Calculated properties

According to DFT (PBEsol), a thin (11-20)-oriented layer of Ir2YO6 (thickness: approx. 10 Å, indexing: ordered cell) (remark: not the ground state) has a WF of 5.5 eV.
At the r2SCAN meta-GGA level, the neutral point defect V_Cu in CuNi3 (Cmmm) (32-atom supercell, Ni-rich conditions) (remark: doubtful) shows an energy of formation of 1.6 eV.
According to HSE06 hybrid DFT, a neutral N vacancy in Ti4BN2 (Cmcm) (42-atom cell) has an electronic DOS in a window of about ±0.4 eV centered on the Fermi energy of 0.326 states/eV per atom.
At the DFT (PBEsol) level, Ni substituting for Pd (4-fold site) in ZrPd6Si4 (P-6m2) (1 in 18) shows an electronic DOS in a window of about ±0.4 eV centered on the Fermi energy of 0.404 states/eV per atom.
According to DFT (PBEsol), the (1 1 0) facet of Pd3Tl2Se4 (Fmmm) (film 10.8 angstroms in thickness) has a surface energy per unit area of 0.6 J/m².
At the HSE06 hybrid DFT level, the (11-20) facet of Al2Ga3Y (P-3m1) (film 6.8 angstroms in thickness) (remark: doubtful) shows an electronic DOS in a window of about ±0.2 eV centered on the Fermi energy of 0.296 states/eV per atom.
At the DFT (PBEsol) level, Au substituting for Si in Co2HfSi2 (I4/mmm) (1 in 10) shows an electronic DOS in a window of about ±0.4 eV centered on the Fermi energy of 0.596 states/eV per atom.
At the MGGAC level, the neutral point defect V_Al (site 3 of 8) in Al8Mo2Ti (Cm) (periodic cell with 33 atoms) shows an electronic DOS in a window of about ±0.4 eV centered on the Fermi energy of 0.377 states/eV per atom.
According to DFT-LDA, the point defect Y_Ta in AlB2-type TaB2 (dopant: Y, 12.5%) has an electronic DOS in a window of about ±0.4 eV centered on the Fermi energy of 0.303 states/eV per atom.
At the r2SCAN meta-GGA level, the (110) surface of TiMnCoGe (F-43m) (8.1 Å film) (remark: doubtful) shows a WF of 4.5 eV.
According to rVV10, NbHf2Te6 (C2/m) has a K0 of 29 GPa.
At the HSE06 hybrid DFT level, the (1 1 0) facet of Au2MnMg (P4/mmm) (film 6.8 angstroms in thickness) (remark: doubtful: it includes the strain energy of another functional's geometry) shows a surface energy per unit area of 0.9 J/m².
At the PBEsol+SOC level, a thin (010)-oriented layer of Ga2PtCa (thickness of about 10 Å, with substitution of the outermost Ca by Ba) (remark: doubtful) shows an electronic DOS in a window of about ±0.2 eV centered on the Fermi energy of 0.503 states/eV per atom.
At the r2SCAN+D3(BJ)-ATM level, the point defect Sb_S in Na2KPO3S (Cm) (1 of 4 replaced) shows a substitution energy of 4.0 eV.
At the DFT (PBEsol) level, Cl substituting for I in a sheet of ZrS2I2 (1 in 12) shows a substitution energy of -0.8 eV.
According to DFT (PBEsol), NiPt2Ti3Ge3 (Imm2) has a Debye temperature ΘD from the average sound velocity of 364.8 K.